Computed values

elementary step AlI3* + RhCl3* → AlClI3* + RhCl2* on Al/Rh-terminated RhAl(110) by harmonic transition-state theory on r²SCAN+rVV10//rev-vdW-DF2 (remark: the same calculation in rev-vdW-DF2 missed its lab check on barriers; close to its periodic image, so may depend on the cell's size; further bonds break past the saddle) -> log10 k_fwd (s⁻¹ per site, unit coverages) at 200 °C 8.9, log10 k_fwd (s⁻¹ per site, unit coverages) at 300 °C 9.4, log10 k_fwd (s⁻¹ per site, unit coverages) at 400 °C 9.8, log10 of the site-normalized backward rate constant in s⁻¹ at unit coverages, 300 °C 5.6
SiH* dissociation to H* and Si* on the Mo(110) surface by harmonic transition-state theory on RPBE//rev-vdW-DF2 -> log10 of the forward rate constant in s⁻¹ at 200 °C 9.2, log10 of the forward rate constant in s⁻¹ at 300 °C 9.9, log10 of the forward rate constant in s⁻¹ at 400 °C 10.4, log10 of the site-normalized backward rate constant in s⁻¹ at unit coverages, 300 °C 7.6
the reaction cyclo[C(CH3)CH2CH2CHCH]* → MeCpH* + H* on Ir(111), MeCpH: 1-methylcyclopentadiene by harmonic transition-state theory on RPBE//rev-vdW-DF2 -> log10 of the forward rate constant in s⁻¹ at 200 °C 9.0, log10 of the forward rate constant in s⁻¹ at 300 °C 9.7, log10 of the forward rate constant in s⁻¹ at 400 °C 10.2, log10 of the site-normalized backward rate constant in s⁻¹ at unit coverages, 300 °C 5.8
elementary step SiClCH3* + * → CH3* + SiCl* on Si-terminated NiSi2(111) by harmonic transition-state theory on rev-vdW-DF2 (remark: this method missed its lab check on barriers) -> log10 of the forward rate constant in s⁻¹ at 200 °C -1.1, log10 of the forward rate constant in s⁻¹ at 300 °C 1.3, log10 of the forward rate constant in s⁻¹ at 400 °C 2.9, log10 of the site-normalized backward rate constant in s⁻¹ at unit coverages, 300 °C -0.2
cleavage of adsorbed N2H4 into 2 surface-bound NH2 fragments on the (0001) surface of ruthenium already carrying 1.9 acetylacetonate groups per square nanometer, 1.59 nm² cell, acac: acetylacetonate by harmonic transition-state theory on RPBE//rev-vdW-DF2 -> log10 of the forward rate constant in s⁻¹ at 200 °C 7.7, log10 of the forward rate constant in s⁻¹ at 300 °C 8.7, log10 of the forward rate constant in s⁻¹ at 400 °C 9.5, log10 of the site-normalized backward rate constant in s⁻¹ at unit coverages, 300 °C 2.6
the reaction Nb(N(CH3)2)5* → Nb(CH3NCH2)(N(CH3)2)4* + H* on Si-terminated NbSi2(10-12) by harmonic transition-state theory on r²SCAN+rVV10//rev-vdW-DF2 (remark: the same calculation in rev-vdW-DF2 missed its lab check on barriers) -> log10 of the forward rate constant in s⁻¹ at 200 °C 12.2, log10 of the forward rate constant in s⁻¹ at 300 °C 12.5, log10 of the forward rate constant in s⁻¹ at 400 °C 12.7, log10 of the site-normalized backward rate constant in s⁻¹ at unit coverages, 300 °C 6.1, log10 of the reactive sticking coefficient at 300 °C 0.0
the reaction CH3CH2C* → CH3CHC* + H* on Rh(111) by harmonic transition-state theory on r²SCAN+rVV10//rev-vdW-DF2 (remark: the same calculation in rev-vdW-DF2 missed its lab check on barriers; the slab's lower magnetic state isn't used) -> log10 of the forward rate constant in s⁻¹ at 200 °C 6.5, log10 of the forward rate constant in s⁻¹ at 300 °C 7.6, log10 of the forward rate constant in s⁻¹ at 400 °C 8.4, log10 of the site-normalized backward rate constant in s⁻¹ at unit coverages, 300 °C 6.9
AlH2(N(CH3)2)* → AlH2* + N(CH3)2* on Al/Sc-terminated Al3Sc(111) by harmonic transition-state theory on rev-vdW-DF2 (remark: this method missed its lab check on barriers) -> log10 of the forward rate constant in s⁻¹ at 200 °C 6.0, log10 of the forward rate constant in s⁻¹ at 300 °C 7.3, log10 of the forward rate constant in s⁻¹ at 400 °C 8.2, log10 of the site-normalized backward rate constant in s⁻¹ at unit coverages, 300 °C 8.9, log10 of the reactive sticking coefficient at 300 °C 0.0
reaction Ti(C6H6)* → Ti(cyclo[CCHCHCHCHCH])* + H* on Al-terminated Al3Ti(110) by harmonic transition-state theory on rev-vdW-DF2 (remark: this method missed its lab check on barriers) -> log10 of the forward rate constant in s⁻¹ at 200 °C -4.6, log10 of the forward rate constant in s⁻¹ at 300 °C -1.6, log10 of the forward rate constant in s⁻¹ at 400 °C 0.5, log10 of the site-normalized backward rate constant in s⁻¹ at unit coverages, 300 °C 4.5
dissociation of adsorbed Al(CH3CH(CH2)CH3)2Cl into adsorbed Al(CH3CH(CH2)CH3)2 and Cl on Al-terminated RuAl(100) by harmonic transition-state theory on RPBE//rev-vdW-DF2 -> log10 of the forward rate constant in s⁻¹ at 200 °C 9.1, log10 of the forward rate constant in s⁻¹ at 300 °C 9.8, log10 of the forward rate constant in s⁻¹ at 400 °C 10.3, log10 of the site-normalized backward rate constant in s⁻¹ at unit coverages, 300 °C 11.2, log10 of the reactive sticking coefficient at 300 °C -5.5
CH3N* → CH2N* + H* on Si-terminated TiSi(210) (b < c < a) by harmonic transition-state theory on rev-vdW-DF2 (remark: this method missed its lab check on barriers) -> log10 of the forward rate constant in s⁻¹ at 200 °C 5.7, log10 of the forward rate constant in s⁻¹ at 300 °C 6.9, log10 of the forward rate constant in s⁻¹ at 400 °C 7.7, log10 of the site-normalized backward rate constant in s⁻¹ at unit coverages, 300 °C 11.0
elementary step CH2* + * → CH* + H* on tetragonal WSi2(112) with Si termination by harmonic transition-state theory on optB88-vdW//rev-vdW-DF2 (remark: the same calculation in rev-vdW-DF2 missed its lab check on barriers; the surface itself rearranges) -> log10 of the forward rate constant in s⁻¹ at 200 °C 6.1, log10 of the forward rate constant in s⁻¹ at 300 °C 7.3, log10 of the forward rate constant in s⁻¹ at 400 °C 8.2, log10 of the site-normalized backward rate constant in s⁻¹ at unit coverages, 300 °C 3.3